Simulation summary

HfO2 [Pca21] (polar orthorhombic structure, axes b < c < a, in shear on (001) along [100], other stresses relaxed) was studied in r2SCAN (remark: past the peak, where the crystal may have given way), where its length of the most stretched Hf–O bond at 7.9% shear strain equals 2.493 Å.